DFT results

[r2SCAN+rVV10] chlorinated α-Al₂O₃(0001) surface with 5.1 nm⁻² terminal Cl and 5.1 nm⁻² bridging OH, C atom (in C4H12NSi; bonded to 2 H, N and C; one of 2 alike) of the adsorbed product of the step O-H* + SiH2(NEt2)2 → O-SiH2(NEt2)* + HNEt2, coverage 0.73 per nm² (remark: the product may have lower forms): interatomic distance between bonded C and H atoms = 1.09 Å, interatomic distance between bonded C and N atoms = 1.51 Å, d(C–C) = 1.52 Å, vertical distance above the highest heavy atom of the adsorbate-free surface = 0.4 Å